Task: estimate the r2SCAN result for the (001) surface of RbV3O8 (space group P21/m) (ending in Rb over 2 O).
Answer: surface formation energy 0.19 J m⁻²

Q: What does r²SCAN+rVV10 give for the (010) surface of Hg2ZnTe3 (space group Cc) (ending in Te over HgZnTe, from the bulk band edges)?
A: The conduction band minimum below the vacuum level is 4.88 eV.

Task: estimate the r²SCAN+U+rVV10 result for CrF5 (space group Pbcm).
Answer: cell volume per atom 12.9 Å³ per atom

Task: estimate the r²SCAN with HSE06 band edges result for a P-on-Zn antisite defect in rhombohedral KZn4P3 (space group No. 166) (site 6c at 0 0 0.41, in the growth that favours it most) (remark: further charges may be stable).
Answer: ΔE_f(q = +3) with the Fermi energy at the VBM 1.24 eV, ΔE_f(q = +2) with the Fermi energy at the VBM 1.50 eV and ΔE_f(q = +1) with the Fermi energy at the VBM 1.58 eV

Q: What does r²SCAN with HSE06 band edges give for a vacancy on the O sublattice in X2-Lu2SiO5 (space group No. 15) (site 8f at 0.09 0.49 0.14, in the growth that favours it most) (remark: further charges may be stable)?
A: The defect formation energy E^f for a mid-gap Fermi level is 0.53 eV.

Task: estimate the r2SCAN result for the (02-21) facet of rhombohedral Cu3VSeS3 (space group No. 160) (terminated by V over 2 S).
Answer: work function Φ 4.32 eV

Q: What does r²SCAN+rVV10 give for the (101) surface of C3H8Cl5N2NaO2Os (space group P-1) (ending in H over O)?
A: The on-site magnetic moment μ of the outermost Os atoms is 0.95 μ_B.

Task: estimate the HSE06 result for a Sr-on-Ga antisite defect in monoclinic SrGa2O4 (space group No. 4) (site 2a at 0.27 0.34 0.2) (remark: further charges may be stable).
Answer: (0/−1) CTL above the VBM 1.52 eV and (0/−1) CTL below the CBM 3.29 eV

Task: estimate the r2SCAN result for the (100) facet of monoclinic Ca2PdCu (space group No. 11) (terminated by 2 Ca over PdCu).
Answer: work function Φ 2.47 eV

Task: estimate the r²SCAN+rVV10 result for monoclinic Ta2IrTe6 (space group No. 12).
Answer: shortest Ir–Te bond length 2.64 angstrom and shortest Ta–Te bond length 2.75 angstrom

Task: estimate the r2SCAN result for the (100) facet of orthorhombic Cu3PSe2S2 (space group No. 31) (terminated by S over 2 Cu and, on the other side, terminated by CuPSe2 over S).
Answer: γ_avg 0.34 J m⁻² and mean surface stress (f_xx + f_yy)/2 (tension positive) 0.6 N/m

Q: What does r²SCAN with HSE06 band edges give for a vacancy on the Sr sublattice in palmierite-type Sr3(PO4)2 (site 6c at 0 0 0.21) (remark: further charges may be stable)?
A: The number of unpaired spins in charge state -1 is 1 and the number of unpaired spins in charge state -2 is 0.00.

Q: What does DD-RSH-CAM give for a Sb substitutional on Ge in monoclinic LiHo3Ge2O8F2 (space group No. 15) (remark: 4f levels left out)?
A: The (+1/−1) CTL above the VBM is 5.64 eV and the (+1/−1) CTL below the CBM is 2.46 eV.

Q: What does r2SCAN give for the (12-1) facet of triclinic Y11Nb3O24 (space group No. 1) (terminated by O over O, O and 5 O and, on the other side, terminated by 5 O over 4 O)?
A: The γ_avg is 0.97 J m⁻², the energy of occupied surface states above the valence band maximum is 0.44 eV and the mean surface stress (f_xx + f_yy)/2 (tension positive) is 2.4 N/m.

Q: What does r2SCAN give for the (10-1) facet of monoclinic Sr2NdSbO6 (space group No. 14) (terminated by O over O and O)?
A: The perpendicular relaxation of the outermost oxygen atoms away from the slab's central plane is -0.38 angstrom.

Q: What does RPA+ on HSE06's orbitals give for diffusion of the F_O-V_O complex in monoclinic HfO2 (+3 charge state) (remark: The guest and the vacancy have formal charges of one sign, so they may repel, and be kept together only by the definition; this method missed its lab check)?
A: The migration energy within the (1 0 0) plane is 1.45 eV.

Q: What does r²SCAN with HSE06 band edges give for an O substitutional on Sb in marcasite-type RuSb2 (in the growth that favours it most) (remark: further charges may be stable)?
A: The defect formation energy E^f for a mid-gap Fermi level is 2.88 eV.

Task: estimate the r²SCAN with HSE06 band edges result for an O substitutional on P in monoclinic Ca3Al2P4 (space group No. 15) (site 8f at 0.16 0.09 0.94) (remark: further charges may be stable).
Answer: photoluminescence linewidth at 300 K for recombination of a valence-band hole with the defect in charge state -1 0.45 eV

Task: estimate the r2SCAN result for the (110) facet of orthorhombic InAlN2 (space group No. 33) (terminated by InN over InN, from the bulk band edges).
Answer: conduction band minimum below the vacuum level 3.61 eV

Task: estimate the r²SCAN+rVV10 result for trigonal InGaSeS (space group No. 156).
Answer: exfoliation energy per unit area 15.1 meV Å⁻², energy cost per atom of exfoliating a layer 47 meV atom⁻¹, interlayer binding energy for an energetically more favourable stacking 15.6 meV Å⁻², vacuum potential jump across the isolated layer 0.08 eV and layer height h from lowest to highest nucleus 4.99 angstrom

Q: What does r²SCAN+rVV10 with HSE06 band edges give for a Fe substitutional on Mg in trigonal Mg2Ga2SeS4 (space group No. 164)?
A: The zero-phonon transition energy for electron capture by the q = +1 defect is 0.74 eV, the relaxation energy for electron capture in charge state +1 is 0.32 eV, the ⟨ħω⟩ (e⁻ capture, initial q = +1) is 33 meV, the lower bound to the Huang-Rhys S factor for electron capture at a centre in charge state +1 is 9.8, the classical CC-diagram barrier to nonradiative electron trapping by a defect of charge +1 is 0.14 eV and the E_em (radiative e⁻ capture, initial charge +1) is 0.42 eV.

Q: What does r2SCAN give for a neutral vacancy on the Sb sublattice in rosiaite-type SrSb2O6 (Sb-rich)?
A: The formation energy is 11.58 eV.

Task: estimate the r2SCAN result for the (101) facet of tetragonal SrMnSbF (space group No. 129) (terminated by Sr over MnF).
Answer: energy of occupied surface states above the valence band maximum 0.13 eV and direction-averaged surface stress (tensile positive) -0.2 N/m

Task: estimate the r2SCAN result for the (010) facet of orthorhombic YNiGaGe2 (space group No. 65) (terminated by GaGe over Ni).
Answer: direction-averaged surface stress (tensile positive) 0.3 N/m

Q: What does r2SCAN give for the (001) surface of Mg2RhZn (space group Cmcm) (ending in half a plane of Zn over Mg2Rh)?
A: The perpendicular relaxation of the outermost zinc atoms away from the slab's central plane is 0.78 angstrom.

Task: estimate the r²SCAN with HSE06 band edges result for a vacancy on the Pd sublattice in orthorhombic Ca2PdO4 (space group No. 55) (remark: further charges may be stable).
Answer: (−3/−4) CTL above the VBM 2.42 eV and (−3/−4) CTL below the CBM 0.02 eV

Q: What does r²SCAN+rVV10 with HSE06 band edges give for a Sc substitutional on Zr in 1T-ZrSe2 (in the growth that favours it most)?
A: The defect formation energy E^f for a mid-gap Fermi level is 0.24 eV.

Task: estimate the r²SCAN with HSE06 band edges result for a vacancy on the O sublattice in orthorhombic Sr2GeO4 (space group No. 33) (site 4a at 0.25 0.51 0.36, in the growth that favours it most) (remark: further charges may be stable).
Answer: defect formation energy E^f for a mid-gap Fermi level 0.21 eV

Task: estimate the r2SCAN result for the (0001) facet of trigonal YHf2N3 (space group No. 164) (terminated by half a plane of Y over N).
Answer: surface formation energy 2.24 J m⁻²

Q: What does r2SCAN give for the (100) surface of La3InO3 (space group C2/m) (ending in O over O and La)?
A: The work function Φ is 2.99 eV.

Q: What does r²SCAN with HSE06 band edges give for an interstitial H atom in rhombohedral AgInS2 (space group No. 166)?
A: The (+1/0) CTL above the VBM is 0.90 eV and the (+1/0) CTL below the CBM is 0.01 eV.

Task: estimate the r²SCAN with HSE06 band edges result for a Fe substitutional on Sn in γ-Sn3N4 (site 16d at 0.5 0.5 0.5) (remark: further charges may be stable).
Answer: number of unpaired spins in charge state +1 3 and number of unpaired spins in charge state 0 2